Computed values

When the (001) surface of Cu2S (P43212) (5.2 Å film) is calculated with r2SCAN, the electron affinity is 3.28 eV. In experiments on Cu2S (P21/c), the electron affinity is 4.2 eV (p-type).
We ran r²SCAN+D3(BJ)-ATM on the (11-20) surface of LiNbO2 (P63/mmc) (5.7 Å film) and found that its electron affinity is 2.58 eV.
When a film with its surfaces parallel to the (010) planes of CsRbAu₂Se₂ (~11 Å thick, indexed on the ordered crystal's axes, outermost Rb replaced by Ag) is calculated with PBE, the electron affinity is 3.55 eV.
We ran rVV10 on a nanosheet of HfSSe (#156) (3-layer stack) and found that its electron affinity is 5.16 eV.
When the (010) surface of Ta2O5 (Cmmm) (13.0 Å film) is calculated with vdW-DF, the electron affinity is 4.61 eV. Experiment gives Ta2O5 (phase not stated) an electron affinity of 3.3 eV.
We ran r²SCAN+D3(BJ) on a sheet of BiSbTe3 (P2/m) (1 layer) and found that its electron affinity is 4.26 eV.
When a (100)-oriented BeAgGaS₃ surface (#2) (14.6-Å-thick slab) is calculated with LDA, the electron affinity is 5.55 eV.
When a sheet of 1T-HfSe2 (P-3m1) (2 layers) is calculated with LDA, the electron affinity is 5.32 eV.
We ran HSE06@PBE on the (010) surface of SiO2 (Cc) (12.8 Å film) and found that its electron affinity is 3.91 eV. Experiment gives SiO2 (amorphous) an electron affinity of 0.9 eV (298 K).
We ran PBE on a (101̄0)-oriented Cd₃Hg₃S₃TeSe₂ surface (#157) (12.8-Å-thick slab) and found that its electron affinity is 4.68 eV.
We ran PBEsol on a (001)-oriented monoclinic AlNbO₄ surface (#12) (6.2-Å-thick slab) and found that its electron affinity is 3.15 eV.
We ran PBEsol on a (001)-oriented orthorhombic SnF₂ surface (12.4-Å-thick slab) and found that its electron affinity is 2.25 eV.
When a (112̄0)-oriented MgCdSSe surface (#156) (8.3-Å-thick slab) is calculated with r2SCAN, the electron affinity is 3.71 eV.
We ran HSE06@PBE on the (11-20) surface of HfSiC2 (P3m1) (10.0 Å film) and found that its electron affinity is 2.05 eV.
When the (110) surface of anatase TiO2 (I41/amd) (4.0 Å film) is calculated with PBEsol, the electron affinity is 4.12 eV. Experiment gives TiO2 (anatase, I41/amd) an electron affinity of 3.9 eV.
We ran LDA on a (010)-oriented AlGaAs₂ surface (#8) (9.9-Å-thick slab) and found that its electron affinity is 4.15 eV.
When a (010)-oriented Ag₂O₃ surface (#43) (12.9-Å-thick slab) is calculated with r²SCANh+D4 (remark: doubtful: the step to a band edge, which was taken from another method's bands, may not hold here), the electron affinity is 6.34 eV.
When a (112̄0)-oriented MgSnN₂ surface (#156) (3.5-Å-thick slab) is calculated with HSE03, the electron affinity is 4.10 eV.
When a (110)-oriented CaYAsS surface (#123) (11.4-Å-thick slab) is calculated with PBE, the electron affinity is 3.62 eV.
When a film with its surfaces parallel to the (101̄0) planes of ZnSe (thickness ~14 Å, Te replacing the outermost Se atoms) is calculated with PBE, the electron affinity is 3.75 eV.
We ran PBE0@PBE on a (100)-oriented Mg₅Se₂Te₃ surface (#12) (13.7-Å-thick slab) and found that its electron affinity is 3.41 eV.
When a (110)-oriented rock salt BaSe surface (#225) (4.7-Å-thick slab) is calculated with r2SCAN, the electron affinity is 1.45 eV. Measurements on BaSe (cubic, Fm-3m) find an electron affinity of 0.95 eV (298 K).
We ran rev-vdW-DF2 on a nanosheet of SnSb₂S₂Te₂ (#160) (1 layer thick) (remark: doubtful) and found that its electron affinity is 4.32 eV.
When a (001)-oriented CuP₂ surface (#14) (13.7-Å-thick slab) is calculated with PBEsol, the electron affinity is 5.18 eV.
When a (112̄0)-oriented NbSiC₂ surface (#160) (6.4-Å-thick slab) is calculated with PBEsol, the electron affinity is 4.11 eV.
We ran r2SCAN on a (010)-oriented InGaAlBSb₄ surface (#8) (6.4-Å-thick slab) and found that its electron affinity is 4.85 eV.
We ran HSE06@PBE on a (110)-oriented B1 PbS surface (4.2-Å-thick slab) and found that its electron affinity is 2.89 eV. Experiment gives PbS (Fm-3m) an electron affinity of 4.6 eV (300 K).
When the (0001) surface of B6As (R-3m) (7.9 Å film) is calculated with HSE06, the electron affinity is 3.81 eV.
When a nanosheet of SbAsO₄ is calculated with r2SCAN, the electron affinity is 2.72 eV.
We ran RPBE on a (110)-oriented chalcopyrite BeSiN₂ surface (#122) (5.8-Å-thick slab) and found that its electron affinity is 3.12 eV.
When a (101̄0)-oriented Li₂HfF₆ surface (#162) (8.6-Å-thick slab) is calculated with r2SCAN, the electron affinity is 0.86 eV.
We ran PBE on a (112̄0)-oriented CdHgZnS₃ surface (#156) (4.1-Å-thick slab) and found that its electron affinity is 4.01 eV.